Computed values

When monoclinic Hf₂TaMoS₄Se₄ [C2/m] is calculated with rVV10 (remark: not the ground state), the lowest optical phonon at the zone centre (negative if imaginary) is -63.31 cm⁻¹.